Simulation summary

- baddeleyite-type hafnia, Al atom occupying a Hf lattice site (Al_Hf), charge state +1: HSE distance from Al to O (the nearest O) 1.79 Å, distance from Al to O (the 2nd nearest O) 1.85 Å, distance from Al to O (the 3rd nearest O) 1.88 Å, distance from Al to O (the 4th nearest O) 1.91 Å, distance from Al to O (the 5th nearest O) 1.98 Å, distance from Al to O (the 6th nearest O) 2.45 Å
- CH3F_ads on molybdenum (111): r2SCAN+rVV10//rev-vdW-DF2 (remark: the same calculation in rev-vdW-DF2 missed its lab check) adsorption energy (negative if bound) -0.52 eV, formation energy (against CH4(g), HF(g) and H2(g)) 0.68 eV
- amorphous InGaZnO4 generated with a cooling rate of 3 K/ps, O atom (bonded to 3 Ga; 2.21 Å from the defect) at an O vacancy holding one H (charge -1; as H on metal; the missing O was bonded to 1 In, 1 Ga and 2 Zn; nearest metals Ga at 1.2 Å, Ga at 1.7 Å, Ga at 2.8 Å, Zn at 3.0 Å and In at 3.3 Å): r²SCAN (remark: such values missed their lab check; a learned potential made the glass; it may ionize in a larger cell; metals trap two of the electrons, and in HSE06 such forms are almost never as stable as charge +1) quadrupole coupling C_Q of ¹⁷O 5.78 MHz, field-gradient asymmetry η 0.26
- diamond cubic Si [Fd-3m], interstitial N, charge 0, spin 1/2, about Cs symmetry: r2SCAN on HSE06 geometries net spin on all the N atoms 0.02 electrons, net spin on all the Si atoms 0.98 electrons
- amorphous In-Ga-Zn oxide (In:Ga:Zn = 2:1:2), O atom (bonded to 3 In and 1 Zn; 3.09 Å from the defect) at an O vacancy (charge +2; the missing O was bonded to 3 In; nearest metals In at 2.5 Å, In at 2.5 Å, In at 2.5 Å, In at 3.3 Å and Zn at 3.4 Å): r²SCAN (remark: such values missed their lab check; a learned potential made the glass; includes a lasting rearrangement of the glass) quadrupole coupling C_Q of ¹⁷O 2.08 MHz, field-gradient asymmetry η 0.62
- wurtzite AlN [P63mc], interstitial Cl, charge +1, no free-carrier scattering, 1e20 defects/cm³, averaged over directions: PBEsol (partly with r2SCAN force constants) + T-matrix and Boltzmann transport (remark: the same calculation in r2SCAN missed its lab check on dopants that give free carriers; the defect's scattering is probably a little low) lattice thermal conductivity at 200 K 181 W/(m K), lattice thermal conductivity at 400 K 99.8 W/(m K), lattice thermal conductivity at 600 K 72.0 W/(m K)
- gas-phase reaction WF5(OEt) → WF5 + OEt: CCSD(T)//PBE0-D3(BJ) (remark: not checked against measurements) bond dissociation enthalpy at 298 K 395.5 kJ/mol
- hexagonal lanthana [P-3m1], Zn atom occupying a La lattice site (Zn_La), M_tot = 1 μ_B at q = -2, M_tot = 0 μ_B at q = -3: HSE (remark: one charge is never the lowest (negative U); such energies were too low in their lab check) vertical photoionization energy (electron release from charge -3) 2.58 eV